{"compound": "galena (PbS)", "space_group": "Fm-3m", "system": "Sb substituting for S, 1 in 16", "method": "GGA-PBE", "substitution energy [eV]": 2.04}
{"compound": "hexagonal AlSrSi", "space_group": "P-6m2, No. 187", "system": "Cd replacing Al, 1/8 substitution", "method": "SevenNet-l3i5 (machine-learned potential)", "substitution energy [eV]": 0.17}
{"compound": "wurtzite boron nitride", "system": "C replacing N, 1/18 substitution", "method": "GGA-PBE", "substitution energy [eV]": 4.23}
{"compound": "rhombohedral indium sesquioxide", "system": "Ge replacing In, 1/16 substitution", "method": "r²SCAN", "substitution energy [eV]": 1.33}
{"compound": "monoclinic AlSc2YN4", "space_group": "P2/m, No. 10", "system": "Sr replacing Y, 1/4 substitution", "method": "GGA-PBEsol", "substitution energy [eV]": 4.57}
{"compound": "monoclinic Zn2MnTe3", "space_group": "Cm, No. 8", "system": "Cl replacing Te (next to 2 Mn and 2 Zn), 1/18 substitution", "method": "MACE-MPA-0 (machine-learned potential)", "substitution energy [eV]": -0.65}
{"compound": "triclinic Sn2Si4CGe5", "space_group": "P1, No. 1", "system": "Bi replacing Sn (site 1 of 2), 1/4 substitution", "method": "WC", "remark": "doubtful: it includes the strain energy of another functional's geometry", "substitution energy [eV]": 0.95}
{"compound": "TiSi4C5", "space_group": "R3m", "system": "P substituting for C (site 2 of 5), 1 in 20", "method": "SevenNet-0 (machine-learned potential)", "substitution energy [eV]": 1.34}
{"compound": "rhombohedral ZnHgSeTe", "space_group": "R3m, No. 160", "system": "In replacing Zn, 1/7 substitution", "method": "MACE-MPA-0 (machine-learned potential)", "substitution energy [eV]": 0.31}
{"compound": "GeSi3O8", "space_group": "Immm", "system": "Ag substituting for Si (site 1 of 2), 1 in 9", "method": "GGA-PBEsol", "substitution energy [eV]": 10.32}
{"compound": "trigonal Hg2Cd4SSe5", "space_group": "P3m1, No. 156", "system": "As replacing Se (site 2 of 5), 1/15 substitution", "method": "GGA-PBE", "substitution energy [eV]": 1.96}
{"compound": "1T-CrTe2", "space_group": "P-3m1", "system": "Br substituting for Te, 1 in 18", "method": "DFT-LDA", "remark": "doubtful: it includes the strain energy of another functional's geometry", "substitution energy [eV]": -1.04}
{"compound": "VNbSe2S2", "space_group": "P3m1", "system": "Br substituting for Se (next to 3 Nb), 1 in 8", "method": "PET-OMat-S (machine-learned potential)", "remark": "doubtful: it includes the strain energy of another functional's geometry", "substitution energy [eV]": -0.24}
{"compound": "Co2Ni2Si7Ge", "space_group": "Fmm2", "system": "In substituting for Si (site 1 of 5), 1 in 14", "method": "DFT-LDA", "remark": "doubtful: it includes the strain energy of another functional's geometry", "substitution energy [eV]": 1.56}
{"compound": "Hf5TiN6", "space_group": "P-3m1", "system": "Ta substituting for Hf (site 2 of 3), 1 in 20", "method": "r²SCAN", "substitution energy [eV]": 1.71}
{"compound": "hexagonal Ag2Na", "space_group": "P6/mmm, No. 191", "system": "Cd replacing Ag, 1/18 substitution", "method": "PET-OMat-S (machine-learned potential)", "substitution energy [eV]": -0.23}
{"compound": "rhombohedral HgCdS2", "space_group": "R3m, No. 160", "system": "As replacing S (next to 3 Cd and 1 Hg), 1/14 substitution", "method": "DFT-LDA", "remark": "doubtful: it includes the strain energy of another functional's geometry", "substitution energy [eV]": 2.09}
{"compound": "rhombohedral GaInSe2", "space_group": "R3m, No. 160", "system": "Sb replacing Se (next to 3 In), 1/14 substitution", "method": "PBE+D3(BJ)", "substitution energy [eV]": 1.91}
{"compound": "CuNiS2", "space_group": "P3m1", "system": "Mn substituting for Ni (site 3 of 3), 1 in 9", "method": "PET-OMat-S (machine-learned potential)", "substitution energy [eV]": -0.36}
{"compound": "orthorhombic Ti4Si3Ge", "space_group": "Fmmm, No. 69", "system": "Al replacing Ge, 1/4 substitution", "method": "r²SCAN", "substitution energy [eV]": -0.13}
{"compound": "rhombohedral ZrHf3C3N", "space_group": "R3m, No. 160", "system": "P replacing C (site 3 of 3), 1/12 substitution", "method": "GGA-PBEsol", "substitution energy [eV]": 1.06}
{"compound": "beta-TiCl3", "space_group": "P63/mcm", "system": "Ru substituting for Ti, 1 in 6", "method": "PET-OMat-S (machine-learned potential)", "remark": "doubtful: it includes the strain energy of another functional's geometry", "substitution energy [eV]": 3.88}
{"compound": "TaNbO5", "space_group": "P2/m", "system": "Hf substituting for Ta, 1 in 4", "method": "BLYP", "remark": "doubtful: it includes the strain energy of another functional's geometry", "substitution energy [eV]": 0.21}
{"compound": "tetragonal potassium palladium(II) chloride", "space_group": "P4/mmm, No. 123", "system": "Sb replacing Pd, 1/4 substitution", "method": "SCAN", "remark": "doubtful: it includes the strain energy of another functional's geometry", "substitution energy [eV]": 0.48}
{"compound": "TaMoS2Se2", "space_group": "P-6m2", "system": "Sb substituting for S, under -3% of biaxial strain in the (0001) plane (on the ordered crystal's own axes), 1 in 8", "method": "PBE+D3(BJ)", "substitution energy [eV]": 2.17}
{"compound": "ZrHf2S6", "system": "P replacing S (next to 3 Hf) in a sheet, 1/18 substitution", "method": "DFT-LDA", "remark": "doubtful: it includes the strain energy of another functional's geometry", "substitution energy [eV]": 2.96}
{"compound": "tetragonal GeSi5N8", "space_group": "I-4, No. 82", "system": "Bi replacing Si (site 2 of 2), 1/20 substitution", "method": "r²SCAN", "remark": "doubtful: it includes the strain energy of another functional's geometry", "substitution energy [eV]": 6.90}
{"compound": "hexagonal Al2SeS", "space_group": "P-6m2, No. 187", "system": "P replacing Se, 1/18 substitution", "method": "DFT-LDA", "remark": "doubtful: it includes the strain energy of another functional's geometry", "substitution energy [eV]": 1.79}
{"compound": "tetragonal Ga5Pd", "space_group": "I4/mcm, No. 140", "system": "In replacing Pd, 1/4 substitution", "method": "PW91", "remark": "doubtful: it includes the strain energy of another functional's geometry", "substitution energy [eV]": 2.54}
{"compound": "trigonal PdTiGe", "space_group": "P31m, No. 157", "system": "Al replacing Ge (next to 3 Pd and 6 Ti), 1/9 substitution", "method": "GGA-PBEsol", "remark": "doubtful: it includes the strain energy of another functional's geometry", "substitution energy [eV]": 0.66}
{"compound": "tetragonal RuTiSr2O6", "space_group": "P4/mmm, No. 123", "system": "La replacing Sr, 1/8 substitution", "method": "r²SCAN", "substitution energy [eV]": -1.93}
{"compound": "cubic Cu4OSe", "space_group": "P-43m, No. 215", "system": "Bi replacing Se, 1/4 substitution", "method": "GGA-PBEsol", "substitution energy [eV]": 1.81}